Formula; Case; Theory; Remark; Binding energy (positive if bound) relative to interstitial H 4.3 Å into the amorphous Si3N4 (Fermi level at the VBM of Si) [eV]; Binding energy (positive if bound) relative to interstitial H 4.3 Å into the amorphous Si3N4 (Fermi level at mid-gap of Si) [eV]; Binding energy (positive if bound) relative to interstitial H 4.3 Å into the amorphous Si3N4 (Fermi level at the CBM of Si) [eV]
V_N–H complex near the Si(001)/Si3N4 interface; 0.1 Å deep in Si, measured from interface 1; HSE06; "one site in one model; includes a wider rearrangement of the stack; not checked against measurements"; 0.19; 1.11; 1.35